reaction Al(CH3CH(CH2)CH3)(Me-amd)* → Al(CH3CH(CH2)CH3)* + Me-amd* on Al-terminated NiAl(100), Me-amd: N,N'-dimethylacetamidinate
functional: harmonic transition-state theory on r2SCAN+rVV10//rev-vdW-DF2
remark: the same calculation in rev-vdW-DF2 missed its lab check on barriers; DFT didn't follow the whole path
log10 of the forward rate constant in s⁻¹ at 200 °C: 3.8
log10 of the forward rate constant in s⁻¹ at 300 °C: 5.4
log10 of the forward rate constant in s⁻¹ at 400 °C: 6.6
log10 of the reverse rate coefficient in s⁻¹ per surface site at 300 °C, for unit coverages of the reacting species: 4.2

H-terminated Si0.5Ge0.5(100)-(2×1) (one H per dimer atom), one impact of a neutral 25 eV Ar atom, normal incidence, aim point 0.1 Å from the highest-lying Si, line–atom distances 0.50 Å (H, 1.4 Å above top) and 0.10 Å (Si, at top), 0 K slab, depth = distance below the highest host atom, negative when above
functional: r2SCAN molecular dynamics
remark: one trajectory, not a mean
ΔE_pot(t = 1.2 fs): 0.00 eV
ΔE_pot(t = 7.1 fs): 0.12 eV
ΔE_pot(t = 13.1 fs): 0.96 eV
ΔE_pot(t = 18.9 fs): 2.59 eV
ΔE_pot(t = 25.5 fs): 5.05 eV
ΔE_pot(t = 32.5 fs): 11.46 eV

amorphous In-Ga oxide (In:Ga = 1:1), O atom (neighbours Ga at 1.84 Å (which has 4 O), In at 2.11 Å (3 O), In at 2.13 Å (5 O); 1.97 Å from the defect) at an O vacancy with one H 3.4 Å away (charge -1; as H on metal; the missing O was bonded to 3 In and 1 Ga; the metals nearest to the vacant site are In at 1.5 Å, In at 2.0 Å, Ga at 2.2 Å, In at 3.3 Å and Ga at 3.6 Å)
functional: r2SCAN
remark: such values missed their lab check; a learned potential made the glass; metals trap two of the electrons, and in HSE06 such forms are almost never as stable as charge +1
oxygen-17 quadrupolar coupling C_Q: 4.85 MHz
electric field gradient asymmetry parameter: 0.19

hexagonal lanthanum sesquioxide, Hf_{La}–V_{La} pair, charge -1, spin 1/2, about C1 symmetry, nucleus: La with 7 O at 2.35 to 2.77 Å, 2.5 Å from the atom with the most spin
functional: HSE06
remark: this charge is never the stable one; not fully relaxed
net unpaired spin inside the atomic Voronoi polyhedron: 0.010 electrons
atomic s spin population ρ_s (PAW sphere): 0.001 electrons
PAW-sphere p spin population of the atom: 0.006 electrons
integrated d spin density inside the atomic PAW sphere: 0.001 electrons
f-orbital spin population in the atom's PAW sphere: 0.002 electrons